Calculations on Hg₂SiF₈ in C2/m with r2SCAN with spin–orbit coupling yield a valence-band spin-splitting energy of 0.00 meV, a valence-band spin-splitting coefficient α of 0.00 eV Å, a conduction-band spin splitting Δ_c of 0.00 meV and a k-linear conduction-band spin-splitting coefficient of 0.00 eV Å.

With r2SCAN with spin–orbit coupling, we obtain for TiF₄ in C2/c a valence-band spin-splitting energy of 0.00 meV, a valence-band spin-splitting coefficient α of 0.00 eV Å, a conduction-band spin splitting Δ_c of 0.00 meV and a k-linear conduction-band spin-splitting coefficient of 0.00 eV Å.